With r2SCAN+rVV10, we obtain for the etch step (*Si)2(*SiCl)SnCl + Cl2(g) → (*Si)2SnCl2 + *SiCl2 (Cl2 breaking the Sn-Si dimer bond; Sn in place of the reacting Si atom) on (2×1)-reconstructed Si(100) surface with each dimer atom capped by a single Cl (1.18 nm² cell) (remark: not checked against measurements) an energy change on adsorption of the intact reactant (negative if bound) of -0.25 eV and a reaction energy ΔE at the best site identified (product minus isolated reactants) of -2.03 eV.
With r2SCAN+rVV10, we obtain for the ligand transfer F* + TiBr4 → Br* + TiFBr3, which hands Br to a top Si atom (originally bonded to 3 O and 1 F) on SiO2(101) (α-cristobalite) with 4.9 F nm⁻² (1.63 nm² cell) (remark: not checked against measurements) an energy of adsorption before the reaction step (negative if bound) of -0.38 eV, a ΔE_rxn (separated reactants → separated products) of 0.44 eV, a ΔE_rxn (separated reactants → adsorbed products, before desorption) of -0.04 eV and an E_des(product) of 0.48 eV.
Calculations on the etch step (*Ge)2(*GeH)Ge• + CCl4(g) → (*Ge)2(*GeH)GeCl + CCl3(g) (the dangling bond taking Cl from CCl4) on (2×1)-reconstructed Ge(100) surface with each dimer atom capped by a single H (1.28 nm² cell) with rev-vdW-DF2//r2SCAN+rVV10 (remark: not checked against measurements) yield an energy change on adsorption of the intact reactant (negative if bound) of -0.32 eV, a ΔE (separated reactants → separated products) of -0.73 eV, a ΔE (separated reactants → adsorbed products) of -0.97 eV and an E_des of the gaseous product of 0.23 eV.
With RPBE//r2SCAN+rVV10, we obtain for the etch step HBr(g) → Br (on 1 Si) + H (on 1 N) (HBr splitting its H-Br bond, starting over Si and N) on clean β-Si3N4(10-10) surface (1.32 nm² cell) (remark: not checked against measurements) an energy change on adsorption of the intact reactant (negative if bound) of -0.31 eV and an energy of reaction (infinitely separated reactants to product) of -1.70 eV.